Calculated properties

crystal  space group  method  ⟨q_Bader⟩(V) [e]  ⟨q_Bader⟩(Mn) [e]  ⟨q_Bader⟩(Co) [e]
V-Mn-Co compound V₅Mn₄Co  P4/mmm  r2SCAN  0.68  -0.61  -0.98